bismuth oxybromide monolayer on an aluminum (100) electrode was studied in r2SCAN+rVV10, where its unrelaxed W_sep equals 0.268 J m⁻², its interlayer spacing at the contact equals 3.50 Å, its contact work function equals 4.31 eV and its vacuum-level shift ΔE_vac upon sheet adsorption equals 0.185 eV.
Within r2SCAN+rVV10, monolayer WSe2 on Fe(110) is found to have an unrelaxed W_sep of 1.17 J m⁻², an interlayer spacing at the contact of 2.36 Å, a contact work function of 4.92 eV and a vacuum-level shift ΔE_vac upon sheet adsorption of -0.672 eV.
Within r2SCAN+rVV10, monolayer arsenene on ZrN(100) (remark: the sheet didn't stay whole) is found to have an unrelaxed W_sep of 1.42 J m⁻², an interlayer spacing at the contact of 2.91 Å, a contact work function of 2.21 eV and a vacuum-level shift ΔE_vac upon sheet adsorption of 1.63 eV.
phosphorene monolayer on a cadmium (0001) electrode was studied in r2SCAN+rVV10, where its unrelaxed W_sep equals 0.549 J m⁻², its interlayer spacing at the contact equals 3.17 Å, its contact work function equals 3.91 eV and its vacuum-level shift ΔE_vac upon sheet adsorption equals 0.450 eV.
zirconium disulfide monolayer on a vanadium (100) electrode was studied in r2SCAN+rVV10 (remark: the sheet didn't stay whole), where its unrelaxed W_sep equals 4.26 J m⁻², its interlayer spacing at the contact equals 1.24 Å, its contact work function equals 3.83 eV and its vacuum-level shift ΔE_vac upon sheet adsorption equals 1.35 eV.
monolayer SnSe2 on Sb(0001) was studied in r2SCAN+rVV10, where its unrelaxed W_sep equals 0.277 J m⁻², its interlayer spacing at the contact equals 3.25 Å, its contact work function equals 4.35 eV and its vacuum-level shift ΔE_vac upon sheet adsorption equals 0.830 eV.
Within r2SCAN+rVV10, hafnium diselenide monolayer on an aluminum (100) electrode is found to have an unrelaxed W_sep of 0.376 J m⁻², an interlayer spacing at the contact of 3.07 Å, a contact work function of 4.45 eV and a vacuum-level shift ΔE_vac upon sheet adsorption of 0.528 eV.